Task: estimate the harmonic transition-state theory on RPBE//rev-vdW-DF2 result for the reaction Co(tmeda)Cl2* + Si* → Co(tmeda)Cl* + SiCl* on Si-terminated CoSi2(111) (tmeda: tetramethylethylenediamine) (remark: the barrier may be too low, as DFT didn't follow the whole path; a lower minimum lies just before the saddle).
Answer: log10 of the forward rate constant in s⁻¹ at 200 °C, per site at unit coverages 9.9, log10 of the forward rate constant in s⁻¹ at 300 °C, per site at unit coverages 10.1 and log10 of the forward rate constant in s⁻¹ at 400 °C, per site at unit coverages 10.2

Task: estimate the harmonic transition-state theory on optB88-vdW//rev-vdW-DF2 result for CH3CH2OH(ads) → CH3CH2O(ads) + H(ads) on acetylacetonate-covered Rh(111) (1.9 ligands/nm²) (1.57 nm² cell, acac: acetylacetonate) (remark: the same calculation in rev-vdW-DF2 missed its lab check on clean surfaces' barriers; the barrier may be too high, as the path starts above the reactants' lowest state).
Answer: log10(k_f/s⁻¹) at 200 °C 4.3, log10(k_f/s⁻¹) at 300 °C 5.8, log10(k_f/s⁻¹) at 400 °C 6.9 and log10(k_rev/s⁻¹) at 300 °C, per site at unit coverages 6.3